First-principles data

Compound & Space group & System & Functional & Remark & Result \\
\hline
trigonal CGeSi$_{2}$ & P3m1, #156 & P at the Ge position (PGe) (site 2 of 3), 1 in every 9 substituted & PET-OMAD-S (machine-learned potential) & - & ΔE$_{sub}$ -0.99 eV \\
monoclinic Ge$_{2}$SeSnTe$_{2}$ & Cm, #8 & (010) facet, 4.2 Å thick layer & PW91 & doubtful: it includes the strain energy of another functional's geometry & surface energy per unit area 0.15 J/m² \\
orthorhombic Al$_{2}$GaPtRu$_{2}$ & Cmmm, #65 & (100) facet, 4.2 Å thick layer & PBEsol & - & calculated E$_{g}$ 0.00 eV \\
monoclinic N$_{5}$Sc$_{4}$Y & C2/m, #12 & (100) facet, 18.6 Å thick layer & PET-OMat-S+D3(BJ) (machine-learned potential) & - & surface energy per unit area 3.33 J/m² \\
monoclinic HgS$_{4}$Zn$_{3}$ & Cm, #8 & (010) facet, 9.8 Å thick layer & PET-OMat-S (machine-learned potential) & - & surface energy per unit area 0.26 J/m² \\
orthorhombic O$_{4}$TiV & Cmmm, #65 & neutral Ti monovacancy (v$_{Ti}$), 24-atom cell, μ$_{i}$ = μ$_{i}$(pure element) & PBEsol & - & formation energy 7.91 eV \\
S$_{3}$Sb$_{4}$SeTe$_{2}$ & - & neutral Te-on-Sb antisite (TeSb) (site 1 of 4) in a sheet, calculated in a cell of 20 atoms & r2SCAN+D3(BJ) & doubtful & electron work function 4.47 eV \\
rhombohedral In$_{2}$Te$_{3}$ & R$\bar{3}$m, #166 & - & PBE+D3(BJ) & - & electronic density of states near the Fermi level (within about 0.2 eV) 0.268 states/eV per atom \\